Mg5CdTe6 (P31m); G0W0+BSE; index of refraction n at a wavelength of 589 nm accounting for electron-hole attraction: 2.724
wurtzite beryllium monosulfide (#186), +1.5% biaxial strain in the (11-20) plane; HSE06+BSE; index of refraction n at a wavelength of 589 nm accounting for electron-hole attraction: 2.485